First-principles data

r2SCAN gives MoNi2Ge3 (Pmc21) an electronic density of states near the Fermi level (within about 0.4 eV) of 0.297 states/eV per atom.

r2SCAN+SOC predicts that W substituting for Zr (site 2 of 4) in Zr5Te6 (P-3m1) (1 in 15) has an electronic density of states near the Fermi level (within about 0.4 eV) of 0.592 states/eV per atom.

r2SCAN gives a neutral Nb vacancy in TiNbAlC (P-3m1) (32-atom cell) an electronic density of states near the Fermi level (within about 0.4 eV) of 0.391 states/eV per atom.

r2SCAN gives Zr substituting for V (site 1 of 2) in V5MoSi2 (P-4m2) (1 in 20) an electronic density of states near the Fermi level (within about 0.4 eV) of 1.005 states/eV per atom.